First-principles data

When Ni6CuW (space group P4/mmm, #123) is calculated with EAM (force field), the mean atomic volume is 11.4 A^3/atom.
We ran r²SCAN on InCuAu (space group P-6m2, #187) and found that its mean atomic volume is 17.3 A^3/atom.
When SnPd2Sb (space group Amm2, #38) is calculated with GGA-PBEsol, the mean atomic volume is 18.9 A^3/atom.
We ran PET-MAD-S 1.6 (machine-learned potential) on W2Ta3 (space group I4/mmm, #139) and found that its ΔEf is -0.07 eV/atom.